Q: What does TM give for Pd2In3 (P-3m1) (+1.2% uniaxial strain along [0001]) (remark: doubtful)?
A: The energy relative to the unstrained cell is 1.031 meV/atom.

Q: What does DFT (r2SCAN) give for RbCrF6 (R-3) (-3.6% biaxial strain in the (0001) plane) (remark: doubtful)?
A: The energy relative to the unstrained cell is 6.788 meV/atom.

Q: What does r2SCAN+rVV10 give for ZnS (P3m1) (-1% biaxial strain in the (11-20) plane)?
A: The energy relative to the unstrained cell is 1.752 meV/atom and the mean in-plane stress, positive in tension is -1.447 GPa.

Q: What does GFN1-xTB (tight binding) give for InGa2P3 (I-4m2) (+3% biaxial strain in the (001) plane, other dimensions held)?
A: The energy relative to the unstrained cell is 19.38 meV/atom and the mean in-plane stress, positive in tension is 4.122 GPa.

Q: What does PET-MAD-S 1.6 (machine-learned potential) give for SrPtGe3 (I4mm) (+1.2% uniaxial strain along [001])?
A: The energy relative to the unstrained cell is 0.896 meV/atom and the uniaxial stress, positive in tension is 1.148 GPa.

Q: What does MACE-MPA-0+D3(BJ) (machine-learned potential) give for Mg2CdZnO4 (P4mm) (-1.5% biaxial strain in the (001) plane)?
A: The energy relative to the unstrained cell is 2.070 meV/atom and the mean in-plane stress, positive in tension is -2.055 GPa.

Task: estimate the DFT (r2SCAN) result for KRb3Pd2H4 (Amm2) (-0.8% uniaxial strain along [010]).
Answer: energy relative to the unstrained cell 0.163 meV/atom and uniaxial stress, positive in tension -0.287 GPa

Task: estimate the DFT (PBEsol) result for MgCd2Be2Te5 (I-4m2) (+1.12% shear strain between [001] and [110]).
Answer: energy relative to the unstrained cell 0.239 meV/atom and shear stress 0.238 GPa

Task: estimate the rev-vdW-DF2 result for antifluorite dilithium telluride (-1% biaxial strain in the (001) plane).
Answer: energy relative to the unstrained cell 0.814 meV/atom and mean in-plane stress, positive in tension -0.580 GPa

Task: estimate the GFN1-xTB (tight binding) result for cooperite (platinous sulfide) (-3% biaxial strain in the (100) plane).
Answer: energy relative to the unstrained cell 17.34 meV/atom and mean in-plane stress, positive in tension -5.181 GPa

Task: estimate the optB88-vdW result for Zn2SSe (P-4m2) (+2.4% biaxial strain in the (001) plane).
Answer: energy relative to the unstrained cell 5.490 meV/atom and mean in-plane stress, positive in tension 1.726 GPa

Q: What does r2SCAN+rVV10 give for r-boron nitride (+2% uniaxial strain along [11-20])?
A: The energy relative to the unstrained cell is 9.207 meV/atom and the uniaxial stress, positive in tension is 16.95 GPa.

Q: What does r2SCAN+D3(BJ)-ATM give for In3Al2Sb2As3 (R3m) (+2% uniaxial strain along [1-100], other dimensions held)?
A: The energy relative to the unstrained cell is 3.472 meV/atom and the uniaxial stress, positive in tension is 1.947 GPa.

Task: estimate the DFT (PBEsol) result for Ca3SeC3 (Cmmm) (+0.5% uniaxial strain along [010]).
Answer: energy relative to the unstrained cell 0.230 meV/atom and uniaxial stress, positive in tension 0.793 GPa

Task: estimate the PET-OMat-S (machine-learned potential) result for Ga2Al2N3P (P3m1) (+0.8% biaxial strain in the (0001) plane).
Answer: energy relative to the unstrained cell 1.352 meV/atom and mean in-plane stress, positive in tension 2.055 GPa

Task: estimate the MACE-MPA-0 (machine-learned potential) result for TiTaGaC (P-3m1) (+3% biaxial strain in the (0001) plane).
Answer: energy relative to the unstrained cell 24.25 meV/atom and mean in-plane stress, positive in tension 8.734 GPa

Task: estimate the DFT (r2SCAN) result for KBrCl2 (R-3m) (+4.5% shear strain between [1-100] and [0001]).
Answer: energy relative to the unstrained cell -0.086 meV/atom and shear stress -0.017 GPa

Task: estimate the DFT (LDA) result for Zn2STe (P3m1) (+3% uniaxial strain along [0001]).
Answer: energy relative to the unstrained cell 6.696 meV/atom and uniaxial stress, positive in tension 3.097 GPa

Q: What does DFT (PBEsol) give for LiScPtSi (F-43m) (+1% biaxial strain in the (001) plane)?
A: The energy relative to the unstrained cell is 1.454 meV/atom and the mean in-plane stress, positive in tension is 1.760 GPa.

Q: What does r2SCAN+D3(BJ) give for cinnabar-type mercury(II) selenide (+3% biaxial strain in the (11-20) plane)?
A: The energy relative to the unstrained cell is 6.679 meV/atom and the mean in-plane stress, positive in tension is 1.262 GPa.

Q: What does PET-MAD-S 1.6 (machine-learned potential) give for TiTaMnNi (F-43m) (-0.5% biaxial strain in the (001) plane)?
A: The energy relative to the unstrained cell is -0.166 meV/atom and the mean in-plane stress, positive in tension is 0.364 GPa.

Q: What does AM05 give for Ga3AlPAs3 (P3m1) (-2% biaxial strain in the (0001) plane)?
A: The energy relative to the unstrained cell is 10.08 meV/atom and the mean in-plane stress, positive in tension is -3.649 GPa.

Task: estimate the GFN1-xTB (tight binding) result for zinc-blende aluminium arsenide (F-43m) (-0.75% biaxial strain in the (110) plane).
Answer: energy relative to the unstrained cell 0.888 meV/atom and mean in-plane stress, positive in tension -0.888 GPa

Q: What does DFT (PBEsol) give for Rb2CdF4 (I4/mmm) (+1.6% biaxial strain in the (001) plane)?
A: The energy relative to the unstrained cell is 2.231 meV/atom and the mean in-plane stress, positive in tension is 1.120 GPa.

Q: What does SevenNet-l3i5 (machine-learned potential) give for TaPd2 (Immm) (-1.5% biaxial strain in the (100) plane)?
A: The energy relative to the unstrained cell is 4.243 meV/atom and the mean in-plane stress, positive in tension is -2.774 GPa.

Task: estimate the MACE-MPA-0 (machine-learned potential) result for BeZnS2 (P3m1) (-3% uniaxial strain along [1-100]).
Answer: energy relative to the unstrained cell 5.080 meV/atom and uniaxial stress, positive in tension -3.123 GPa

Q: What does DFT (r2SCAN) give for orthorhombic MgSiN2 (Pna21) (+2.4% uniaxial strain along [100])?
A: The energy relative to the unstrained cell is 4.951 meV/atom and the uniaxial stress, positive in tension is 6.308 GPa.

Q: What does DFT (PBEsol) give for CuPt-ordered InGaP2 (R3m) (+3% biaxial strain in the (10-10) plane)?
A: The energy relative to the unstrained cell is 17.24 meV/atom and the mean in-plane stress, positive in tension is 4.077 GPa.

Q: What does vdW-DF3-opt2 give for LiSb3O4Cl2 (Amm2) (+3% biaxial strain in the (100) plane)?
A: The energy relative to the unstrained cell is 11.32 meV/atom and the mean in-plane stress, positive in tension is 3.518 GPa.

Q: What does MACE-MPA-0 (machine-learned potential) give for CsK4H5 (C2/m) (-1% biaxial strain in the (001) plane)?
A: The energy relative to the unstrained cell is 0.579 meV/atom and the mean in-plane stress, positive in tension is -0.385 GPa.

Task: estimate the SevenNet-0 (machine-learned potential) result for β-molybdenum digermanide (I4/mmm) (-1.6% uniaxial strain along [001]).
Answer: energy relative to the unstrained cell 2.431 meV/atom and uniaxial stress, positive in tension -3.205 GPa

Q: What does WC give for wurtzite carborundum (+0.8% biaxial strain in the (11-20) plane)?
A: The energy relative to the unstrained cell is 2.289 meV/atom and the mean in-plane stress, positive in tension is 4.278 GPa.